DFT results

Calculations on the P21/c monoclinic phase of Hf0.5Zr0.5O2 with Ce dopants occupying 12.5% of cation sites (on a (001) polar-phase template at +2% epitaxial strain, in its own energetically favored orientation, one Hf14Zr14Ce4O64 quasirandom configuration) with r2SCAN+rVV10 yield an O effective coordination number of 3.4 and a mean bond length around O of 2.151 angstrom.
Calculations on a Zn–Zn defect pair (Zn_Si–Zn_Si) in diamond cubic elemental silicon (Fd-3m) (charge 0, spin 1, about D3d symmetry, nucleus: Si with 4 Si at 2.36 Å, 2.36 Å from the atom with the most spin, mean of 6 alike) with HSE (remark: the ground state is unsure; probably depends on the cell's size; the isotropic part lacks core polarization) yield an isotropic part of the ²⁹Si hyperfine tensor of 0.86 MHz and a ²⁹Si dipolar hyperfine coupling T (A∥ = a_iso + 2T) of -0.63 MHz.
With LAK, we obtain for AlB2-type magnesium diboride (P6/mmm) (remark: not checked against measurements) a ballistic conductance per unit area across the (0001) plane of 0.691 ×10¹⁵ S/m², a ballistic conductance per unit area across the (10-10) plane of 0.823 ×10¹⁵ S/m², a ballistic conductance per unit area across the (11-20) plane of 0.825 ×10¹⁵ S/m², a ballistic conductance per unit area across the (10-11) plane of 0.794 ×10¹⁵ S/m² and an average Sharvin conductance per unit area over all plane orientations of 0.797 ×10¹⁵ S/m².
Calculations on an intralayer Ni interstitial in free-standing monolayer GaSe with r2SCAN+rVV10 (remark: not checked against measurements) yield a binding energy of the free neutral atom to the sheet (positive if bound) of 3.94 eV.